Calculations on the etch step (*O)SiF3 + CH3F(g) → *OCH3 + SiF4(g) (CH3F breaking the last Si-O back bond; once the site has reacted with 1 HF) on hydroxylated α-quartz SiO₂(0001) (9.7 geminal silanols/nm²) (periodic slab with a lateral area of 1.44 nm²) with transition-state theory on RPBE//r²SCAN+rVV10 (remark: r2SCAN+rVV10 missed its lab check on barriers; other bonds change too) yield a log10 of the rate of crossing the barrier in s⁻¹ (from the gas at 1 Torr, per free site, 25 °C) of -77.9, a log10 of the rate of crossing the barrier in s⁻¹ (from the gas at 1 Torr, per free site, 250 °C) of -44.0 and a log10 of the rate of crossing the barrier in s⁻¹ (from the gas at 1 Torr, per free site, 600 °C) of -25.8.